First-principles data

| Formula | Space group | Method | Mean interband ε2 from 800 to 2500 nm |
|---|---|---|---|
| La2Ni4ZnP3 | P-4m2 | r2SCAN | 27 |
| Au14ZnIn | P4/mmm | r2SCAN | 19 |